Calculated properties

extra O atom at an interstitial site near the amorphous HfO₂/amorphous InGaZnO₄ interface, 6.1 Å into the amorphous InGaZnO4 from interface 1, bonded to 1 In + 1 O + 1 Zn at charge 0, bonded to 3 Ga + 1 In at charge -2; HSE06 (remark: one site in one model; this method missed its lab check); effective electron correlation energy, U_eff, of the defect in charge state -1 -1.63 eV
Cu(111) (clean surface), C atom (bonded to O and Co; one of 2 alike) of intact adsorbed Co2(CO)8, areal coverage of 1.14 per square nanometer; r²SCAN ΔSCF on r²SCAN+rVV10 geometries (remark: its lab check passed, but had no case like this; at best metastable, as a reacted form is lower; a charge-transfer final state, so the main line may lie higher); C 1s core-level binding energy relative to E_F (calibrated against one experimental peak) 286.67 eV
wurtzite gallium nitride (P6₃mc), Li_Ga-Mg_Ga complex, charge -1, spin 1, about Cs symmetry, nucleus: Ga with 4 N at 1.90 to 1.96 Å, 3.93 Å from the atom with the most spin, mean of 2 alike; r²SCAN on HSE06 geometries (remark: the isotropic part lacks core polarization; in a test radical the isotropic part was over 25% off the all-electron value); isotropic hyperfine parameter a(⁶⁹Ga) -48.5 MHz; ⁶⁹Ga anisotropic hyperfine parameter b (A∥ = a + 2b) 0.98 MHz
exchange reaction ZrH₃F(g) + SiH₄(g) → ZrH₄(g) + SiH₃F(g); r²SCAN-D4//ωB97X-D3(BJ) (remark: not checked against measurements); ΔH_r(T = 298 K) 134.1 kJ mol⁻¹
substrate-free ZrO₂ film with a thickness of 8 cation layers, cut parallel to the (011) plane of the polar Pca21 crystal, bulk P along [001], NH₃ surface density of 1 per 38 Å² on each of the two faces; r²SCAN+rVV10 (remark: not checked against measurements; the bare film is only metastable; it may have no barrier to the lower form; sensitive to the arrangement of H; only metastable); change in ionization potential relative to the bare film (from the bulk VBM, averaged over both surfaces) 0.36 eV
a-InGaZnO₄ (cooling rate 3 K/ps), O atom (bonded to 2 In and 2 Zn; 3.73 Å from the defect) at an O vacancy with one H 2.2 Å away (charge -1; as H on metal; the missing O was bonded to 2 Ga and 1 Zn; the metals nearest to the vacant site are Ga at 1.6 Å, Ga at 1.6 Å, Zn at 2.1 Å, Ga at 3.2 Å and Zn at 3.4 Å); r²SCAN (remark: not checked against measurements; a learned potential made the glass; metals trap two of the electrons, and in HSE06 such forms are almost never as stable as charge +1; without the cell's charged background, about 0.2 eV higher per unit of positive charge; with the core hole its sign may differ); initial-state O 1s core-level binding energy shift relative to the O average in the defect-free film -0.19 eV; initial-state oxygen 1s core-electron binding energy minus that of the same atom without the defect 0.01 eV
bare Ru(0001), surface Ru atom (bonded to 9 Ru, and to N of the adsorbate; 0.2 Å above the adsorbate-free surface's top heavy atom) beside intact adsorbed Hf(NEt2)4, coverage 0.63 per nm²; r²SCAN+rVV10; Ru-Ru bond length (min) 2.66 Å; longest Ru–Ru bond length 2.86 Å; interatomic distance of the Ru-N bond (substrate to adsorbate) 2.26 Å
Al on Mo's site beside a vacancy of S in free-standing monolayer 2H-MoS2; r²SCAN+rVV10 (remark: not checked against measurements); formation energy when neutral (from fcc Al, bcc Mo and α-S) 4.70 eV